SrCaPo₂ (space group R3̄m) was studied in r2SCAN+rVV10, where its effective mass of electrons in the (001) plane equals 0.36 m_e and its effective mass of electrons along the crystallographic c axis equals 0.35 m_e.
Ge₄Te₃Se (space group P2/c) was studied in r2SCAN+rVV10, where its me* (14° from [101̄]) equals 0.043 m_e, its me* (14° from [101]) equals 0.34 m_e and its electron effective mass along the b axis equals 1.2 m_e.
BaSnS3 (space group Pnma) was studied in r2SCAN+rVV10, where its electron effective mass along the b axis equals 0.35 m_e, its electron effective mass along a equals 1.8 m_e and its effective mass of electrons along the crystallographic c axis equals 1.9 m_e.
Rb₃TlI₄ (space group I4/mmm) was studied in r2SCAN+rVV10, where its effective mass of electrons in the (001) plane equals 0.36 m_e and its effective mass of electrons along the crystallographic c axis equals 2.7 m_e.